{"compound": "body-centered cubic Nb", "system": "diffusion of Nb-site Zn via Nb vacancies, path: the lowest for long-range travel", "method": "RPBE", "remark": "an unconfirmed saddle", "migration barrier [eV]": 0.59}
{"compound": "silicon vacancy on the silicon-terminated (001) face of Pt2Si (I4/mmm)", "system": "most stable termination, unreconstructed", "method": "RPBE", "remark": "the same calculation in r2SCAN missed its lab check on pure metals' adatoms; this ideal face wouldn't be stable in equilibrium", "migration barrier [eV]": 1.27}
{"compound": "TaC", "space_group": "Fm-3m", "system": "Si migration by the vacancy mechanism, on Ta's site, paired with a vacancy of Ta", "method": "r2SCAN", "remark": "not checked against measurements; a saddle isn't fully relaxed; activation energies built on it missed their lab check", "migration barrier (in all three dimensions) [eV]": 4.29, "top of the highest hop in which the guest moves (above the lowest guest-vacancy pair) [eV]": 1.21}
{"compound": "NiAl", "space_group": "Pm-3m", "system": "Al migration by the vacancy mechanism, self-diffusion", "method": "optB86b-vdW on r²SCAN geometries", "remark": "not checked against measurements; an upper bound; activation energies built on it missed their lab check", "migration barrier (in all three dimensions) [eV]": 1.77}
{"compound": "fcc Ir", "space_group": "Fm-3m", "system": "Ag migration by the vacancy mechanism, path: the lowest for long-range travel, on Ir's site, paired with a vacancy of Ir", "method": "PBEsol", "migration barrier [eV]": 2.81}
{"compound": "C-type Y2O3", "system": "diffusion of O-site N via O vacancies, path: the lowest for long-range travel, charge +1", "method": "PBEsol", "remark": "not checked against measurements", "migration barrier [eV]": 1.40}
{"compound": "CuAl", "space_group": "C2/m", "system": "Cu vacancy, cell with β = 125°", "method": "PBEsol", "remark": "the same calculation in r2SCAN missed its lab check on diffusion in compounds; the path runs obliquely to this direction", "migration barrier (along c) [eV]": 1.33, "activation energy of diffusion, formation plus migration (along c, stoichiometric crystal at 300 °C) [eV]": 1.71}
{"compound": "ZrN", "space_group": "Fm-3m", "system": "Zn migration by the vacancy mechanism, on N's site, paired with a vacancy of N", "method": "optB86b-vdW on r²SCAN geometries", "remark": "not checked against measurements; activation energies built on it missed their lab check", "migration barrier (in all three dimensions) [eV]": 3.09, "top of the highest hop in which the guest moves (above the lowest guest-vacancy pair) [eV]": 3.02}
{"compound": "Ti2N", "space_group": "P4_2/mnm, no. 136", "system": "Li hopping between interstitial positions", "method": "optB86b-vdW on r²SCAN geometries", "remark": "not checked against measurements; too small to resolve in some methods", "migration barrier (along [001]) [eV]": 0.02, "migration barrier (in all three dimensions) [eV]": 1.17}
{"compound": "TiN", "space_group": "Fm-3m, no. 225", "system": "Mo diffusion via vacancies, on the Ti sublattice, in a pair with one Ti vacancy", "method": "RPBE on r²SCAN geometries", "remark": "not checked against measurements; activation energies built on it missed their lab check", "migration barrier (in all three dimensions) [eV]": 3.93, "top of the highest hop in which the guest moves (above the lowest guest-vacancy pair) [eV]": 3.93}
{"compound": "Os-site vacancy at the Si-terminated surface of the CsCl-type OsSi(111) slab", "system": "most stable termination, unreconstructed", "method": "PBEsol", "remark": "the same calculation in r2SCAN missed its lab check on pure metals' adatoms; a lower path may exist; this ideal face wouldn't be stable in equilibrium", "migration barrier [eV]": 3.28, "activation energy of diffusion, formation plus migration (stoichiometric crystal at 300 °C) [eV]": 4.05}
{"compound": "Ru2Al3", "space_group": "I4/mmm, no. 139", "system": "native Ru interstitial (Ru_i)", "method": "PBEsol", "remark": "the same calculation in r2SCAN missed its lab check on diffusion in compounds; a lower path may exist; uses lower magnetic states in which it wasn't relaxed", "migration barrier (in the basal plane) [eV]": 0.27, "activation energy of diffusion, formation plus migration (in the basal plane, stoichiometric crystal at 300 °C) [eV]": 6.39, "migration barrier (along c) [eV]": 0.35, "activation energy of diffusion, formation plus migration (along c, stoichiometric crystal at 300 °C) [eV]": 6.47}